First-principles data

barium bismuth sulfide Ba4Bi2S (C2/m), (010) surface, d_slab = 9.6 Å by HSE06 -> valence band maximum below the vacuum level 2.3 eV